Calculated properties

Q: What does r2SCAN meta-GGA give for a S-on-N substitution paired with F at an interstitial site (S_{N}–F_{i}) in wurtzite GaN (charge 0, Cs symmetry, local vibrational mode: the highest of 7, mostly of atoms other than the defect's F)?
A: The modal KE fraction (N neighbour, 2.34 Å from defect F) is 0.48, the modal KE fraction (N neighbour, 2.35 Å from defect F) is 0.37 and the fraction of the mode's kinetic energy localized on the defect's F atom is 0.04.